We ran r²SCAN on a (11-22)-oriented trigonal MgAs2O6 surface (space group P-31m, #162) and found that its surface energy is 1.14 J/m².
When a (110)-oriented tetragonal Zr2Ir surface (space group I4/mcm, #140) is calculated with r²SCAN, the surface energy is 1.89 J/m².